Calculated properties

compound & system & theory & remark & activation barrier from the adsorbed reactant [eV] \\
\hline
Mo(C$_{2}$H$_{5}$)I$_{3}$(a) → MoI$_{3}$(a) + C$_{2}$H$_{5}$(a) on the molybdenum (110) surface & - & r2SCAN+rVV10//rev-vdW-DF2 & the same calculation in rev-vdW-DF2 missed its lab check; the barrier may be too low, as DFT didn't follow the whole path & 0.32 \\
the reaction AlBrCl* → AlBr* + Cl* on Al/Sc-terminated Al3Sc(111) & - & RPBE//rev-vdW-DF2 & - & 0.16 \\
reaction cyclo[CH2CH2CHCHCH]* → CpH* + H* on N-terminated ε-TaN(10-11) & - & RPBE//rev-vdW-DF2 & the barrier may be too low, as DFT didn't follow the whole path & 0.84 \\
reaction Ru(dmbd)* → Ru(CH3C(CH2)C(CH2)CH2)* + H* on Ru/Si-terminated CsCl-type RuSi(110) & dmbd: 2,3-dimethylbutadiene & r2SCAN+rVV10//rev-vdW-DF2 & the same calculation in rev-vdW-DF2 missed its lab check; the barrier may be too low, as DFT didn't follow the whole path & 1.06 \\
CH$_{3}$CHCHCH$_{2}$* → CH$_{2}$CHCHCH$_{2}$* + H* on Ru(10$\bar{1}$5) & - & optB88-vdW//rev-vdW-DF2 & the same calculation in rev-vdW-DF2 missed its lab check & 0.18 \\
surface reaction SiH$_{2}$Br(a) → SiHBr(a) + H(a) on the Si termination of TiSi(210) (unit cell axes b < c < a) & - & rev-vdW-DF2 & this method missed its lab check & 0.37 \\
the reaction SiHBr* → SiH* + Br* on Si-terminated tetragonal WSi2(112) & - & RPBE//rev-vdW-DF2 & the surface itself rearranges & 0.15 \\
CHNH$_{2}$(ads) → CHNH(ads) + H(ads) on Si-terminated IrSi(011) (axes b < a < c) & - & rev-vdW-DF2 & this method missed its lab check & 0.81 \\